Simulation summary

compound  case  method  remark  formation energy at the electrode Fermi level, referenced to dhcp La and hcp Hf [eV]
La on Hf's site in a stack of monoclinic HfO2(010) between TiN(001) electrodes with 7.5 more O per nm²  5.7 Å from the electrode's outer plane at interface 1, in the monoclinic HfO2, at a site bonded to 7 O, 9.4×10¹³ per cm²  DFT-HSE06  one site in one model; far spins add noise; a hybrid's energy for a metal is a doubtful reference; not checked against measurements  1.91